AM05 run on HfMnP (P4/nmm) finished: mean density of states in a window of roughly ±0.2 eV centred on EF = 0.471 states/eV per atom, spin polarisation near the Fermi level = -32.68 %, max. atomic spin moment ms = 1.780 μ_B
PBEsol run on BiSb (F-43m) finished: mean density of states in a window of roughly ±0.2 eV centred on EF = 0.505 states/eV per atom, average band velocity magnitude at EF = 5.766 10⁵ m/s, energy per atom referenced to the P2/m structure = 308.6 meV/atom
LDA (VWN) run on CuGeSb2S5 (P3m1), +0.5% isotropic strain within the (0001) plane finished: mean density of states in a window of roughly ±0.2 eV centred on EF = 0.466 states/eV per atom
r²SCAN run on TaTiSi2 (R-3m), -3% isotropic strain within the (0001) plane finished: mean density of states in a window of roughly ±0.2 eV centred on EF = 0.519 states/eV per atom, average band velocity magnitude at EF = 4.670 10⁵ m/s
MS2 run on RhCu2Al6 (I4/mmm), at 3 GPa finished: mean density of states in a window of roughly ±0.2 eV centred on EF = 0.335 states/eV per atom
r²SCAN run on orthorhombic OsB2 (Pmmn) finished: mean density of states in a window of roughly ±0.2 eV centred on EF = 0.185 states/eV per atom, Tm = 2131 K [experimental value: melting point = 1870 °C, or 2143 K]
revPBE run on ordered Ta0.5Nb0.5C (P-6m2), +0.8% isotropic strain within the (0001) plane finished: mean density of states in a window of roughly ±0.2 eV centred on EF = 0.442 states/eV per atom, average band velocity magnitude at EF = 6.114 10⁵ m/s, ΔE vs. the undeformed cell = 2.693 meV/atom, mean biaxial stress (tension positive) = 4.085 GPa
PBE run on TiCr3Al2C2 (P3m1), +2.25% shear, axes [1-100] and [11-20] finished: mean density of states in a window of roughly ±0.2 eV centred on EF = 0.612 states/eV per atom
PBEsol run on Nb3Ta3PtAl (R3), +0.75% isotropic strain within the (0001) plane finished: mean density of states in a window of roughly ±0.2 eV centred on EF = 1.333 states/eV per atom, ΔE vs. the undeformed cell = 1.569 meV/atom, mean biaxial stress (tension positive) = 2.181 GPa
PBE run on WNb2 (P-3m1) finished: mean density of states in a window of roughly ±0.2 eV centred on EF = 0.949 states/eV per atom
LDA run on AgBiGe2P4 (I-4), -1% isotropic strain within the (001) plane finished: mean density of states in a window of roughly ±0.2 eV centred on EF = 0.184 states/eV per atom, ΔE vs. the undeformed cell = 0.854 meV/atom, mean biaxial stress (tension positive) = -0.625 GPa
r²SCAN run on ZrSi (Cmmm) finished: mean density of states in a window of roughly ±0.2 eV centred on EF = 0.404 states/eV per atom, average band velocity magnitude at EF = 4.781 10⁵ m/s
LDA run on CaF2-type PtAl2 finished: mean density of states in a window of roughly ±0.2 eV centred on EF = 0.398 states/eV per atom, average band velocity magnitude at EF = 9.842 10⁵ m/s
optB86b-vdW run on LiNbNCl (P-6m2), ε_biax = +2.4% in the (0001) plane, all other strains zero finished: mean density of states in a window of roughly ±0.2 eV centred on EF = 0.556 states/eV per atom
PBE run on Au6GaSi2 (P-62m) (remark: doubtful) finished: mean density of states in a window of roughly ±0.2 eV centred on EF = 0.343 states/eV per atom
AM05 run on ZrTi2Zn2Sn2 (Fmmm) (remark: doubtful: the average over energy may be far from the value at the Fermi level itself, and can even change the other way) finished: mean density of states in a window of roughly ±0.2 eV centred on EF = 0.728 states/eV per atom
PBE run on CaCo2Ge2 (I4/mmm) finished: mean density of states in a window of roughly ±0.2 eV centred on EF = 0.450 states/eV per atom
PBEsol run on Fe5Ni3 (C222), -1% isotropic strain within the (001) plane finished: mean density of states in a window of roughly ±0.2 eV centred on EF = 0.955 states/eV per atom, spin polarisation near the Fermi level = -36.87 %, max. atomic spin moment ms = 2.517 μ_B, ΔE vs. the undeformed cell = 2.950 meV/atom, mean biaxial stress (tension positive) = -3.845 GPa
PBE run on CoMn (P-6m2) (remark: doubtful) finished: mean density of states in a window of roughly ±0.2 eV centred on EF = 1.384 states/eV per atom, average band velocity magnitude at EF = 3.012 10⁵ m/s
vdW-DF-C09 run on TeMoS6 (P4/mmm), at p = 4 GPa (remark: doubtful) finished: mean density of states in a window of roughly ±0.2 eV centred on EF = 0.707 states/eV per atom
LDA run on ordered Zr0.5Ti0.5Ge (Amm2), ε_biax = +2% in the (001) plane, all other strains zero finished: mean density of states in a window of roughly ±0.2 eV centred on EF = 0.459 states/eV per atom, ΔE vs. the undeformed cell = 13.05 meV/atom, mean biaxial stress (tension positive) = 6.484 GPa
PBE run on HgTi3 (Pm-3m) finished: mean density of states in a window of roughly ±0.2 eV centred on EF = 1.297 states/eV per atom, average band velocity magnitude at EF = 2.089 10⁵ m/s
PBEsol run on Nb2CN (P3m1), +1.5% isotropic strain within the (0001) plane finished: mean density of states in a window of roughly ±0.2 eV centred on EF = 0.637 states/eV per atom, mean biaxial stress (tension positive) = 0.636 GPa
PBE run on TaTiSiGe (Pmm2) finished: mean density of states in a window of roughly ±0.2 eV centred on EF = 0.490 states/eV per atom
PBEsol run on cubic NbC finished: mean density of states in a window of roughly ±0.2 eV centred on EF = 0.359 states/eV per atom
vdW-DF-cx run on LaAlGe (I41md) finished: mean density of states in a window of roughly ±0.2 eV centred on EF = 0.185 states/eV per atom
WC run on ordered W0.5Mo0.5RuCo2 (Amm2), +1% isotropic strain within the (001) plane finished: mean density of states in a window of roughly ±0.2 eV centred on EF = 0.810 states/eV per atom
r²SCAN run on PdSe (Fm-3m) finished: mean density of states in a window of roughly ±0.2 eV centred on EF = 0.562 states/eV per atom, average band velocity magnitude at EF = 9.523 10⁵ m/s, Voigt–Reuss–Hill shear modulus = 29.95 GPa, Hill Young's modulus EH = 82.97 GPa, stiffness matrix element C11 = 231.2 GPa, stiffness matrix element C12 = 65.23 GPa
r²SCAN run on ZrPtSe4 (P-3m1), +1.6% isotropic strain within the (0001) plane finished: mean density of states in a window of roughly ±0.2 eV centred on EF = 0.122 states/eV per atom
PBEsol run on TiMoSi4 (Amm2) finished: mean density of states in a window of roughly ±0.2 eV centred on EF = 0.587 states/eV per atom
r2SCAN+rVV10 run on Cr3PbP (P-421m) (remark: doubtful) finished: mean density of states in a window of roughly ±0.2 eV centred on EF = 0.464 states/eV per atom, spin polarisation near the Fermi level = 45.19 %, max. atomic spin moment ms = 3.336 μ_B
PBE run on RhCu2Al3 (Fmm2), at p = 10 GPa finished: mean density of states in a window of roughly ±0.2 eV centred on EF = 0.267 states/eV per atom